DFT results

1. Ag7Al (P4/mmm): DFT (r2SCAN) colour CIELAB (L*) 96, colour CIELAB (a*) -5, colour CIELAB (b*) 19, colour CIELAB (C*) 19
2. CuZn5 (P-62m): DFT (r2SCAN) colour CIELAB (L*) 86, colour CIELAB (a*) 0.00, colour CIELAB (b*) -5, colour CIELAB (C*) 5
3. Mn2Fe2IrPtAl2 (P-4m2): DFT (r2SCAN) colour CIELAB (L*) 79, colour CIELAB (a*) 0.00, colour CIELAB (b*) 3, colour CIELAB (C*) 3
4. ScHfAl (I4mm): DFT (r2SCAN) colour CIELAB (L*) 79, colour CIELAB (a*) 3, colour CIELAB (b*) 4, colour CIELAB (C*) 5